DFT results

According to r2SCAN+rVV10, the reaction Mo(CO)6 → Mo(CO)5* + CO on HfO₂ (amorphous, bare surface) (lateral cell area: 1.19 nm²) (remark: one patch of a glass that a learned potential made) has a d_Mo-O (new bond, product state) of 2.21 Å.